Calculated properties

Task: estimate the r2SCAN + SOC result for electrons in Ba5Hf4S13 [I4/mmm] (remark: The undoped crystal's own electrons and holes change the coefficient by 10 μV/K or more up to 10¹⁸ per cm³ at 900 K, and the second set's often at heavier doping and lower temperature too. Those values hang on the gap, and on giving electrons and holes the same relaxation time. r2SCAN usually makes a gap too narrow. HSE06 gives these bands a gap of 1.37 eV).
Answer: highest power factor over relaxation time (with a coefficient of at least 100 microvolt per K, 900 K) 19 ×10¹⁰ W/(m K² s)

Task: estimate the HSE06 + SOC result for electrons in Sr2InAlS5 [Cmc21].
Answer: highest power factor over relaxation time (600 K) 25 ×10¹⁰ W/(m K² s)

Task: estimate the HSE06 + SOC result for holes in Y3Pd2Si3 [Cmcm].
Answer: highest power factor over relaxation time (300 K) 0.099 ×10¹⁰ W/(m K² s) and highest power factor over relaxation time (600 K) 0.69 ×10¹⁰ W/(m K² s)

Q: What does HSE06 + SOC give for p-type conduction in palladium antimonide Pd2Sb [Cmc21, No. 36]?
A: The highest power factor over relaxation time (600 K) is 0.32 ×10¹⁰ W/(m K² s) and the highest power factor over relaxation time (900 K) is 2.5 ×10¹⁰ W/(m K² s).